Calculations on a Zn atom (bonded to 4 O; 3.51 Å from the defect) at interstitial H (charge -1; as H on metal; nearest metals Ga at 1.6 Å, Zn at 2.3 Å, Zn at 2.5 Å, In at 3.1 Å and Ga at 3.1 Å) in a-InGaZnO<sub>4</sub> obtained at a quenching rate of 270 K ps⁻¹ with HSE06 on r²SCAN geometries (remark: such values missed their lab check; a learned potential made the glass; usually not the lowest form at this charge) yield a ⁶⁷Zn NMR quadrupolar coupling parameter C_Q of 19.4 MHz.